compound; case; theory; remark; r_min(W-W) within the cluster [Å]; shortest distance to a surface O atom [Å]; net Bader charge of the cluster [e]; sum of the Hirshfeld spin moments of the cluster atoms [μB]; E_adh, frozen free-cluster reference (positive = bound) [eV]
W_6 cluster on the clean IrO2(110) surface; lowest flat-lying form; r²SCAN+rVV10; "may include a change of the surface itself; the thin slab distorts"; 2.47; 1.97; 4.80; 1.2; 23.86